Computed values

[PBEsol on HSE06 geometries] wurtzite AlN (P63mc), Li on Al's site next to Mg on Al's site, charge -1, spin 1, about Cs symmetry, nucleus: Al with 4 N at 1.85 to 1.91 Å, 1.85 Å from the atom with the most spin, mean of 2 alike (remark: the isotropic part lacks core polarization): isotropic ²⁷Al HFCC = -11.4 MHz, ²⁷Al anisotropic hyperfine constant b (A∥ = a + 2b) = 0.64 MHz
[r2SCAN on HSE06 geometries] sapphire (alumina), Mg_Al-Hf_Al complex, charge -1, spin 1/2, about C3 symmetry, nucleus: Al with 6 O at 1.82 to 2.00 Å, 2.9 Å from the atom with the most spin, mean of 3 alike (remark: the isotropic part lacks core polarization): isotropic ²⁷Al HFCC = 15.4 MHz, ²⁷Al anisotropic hyperfine constant b (A∥ = a + 2b) = 0.46 MHz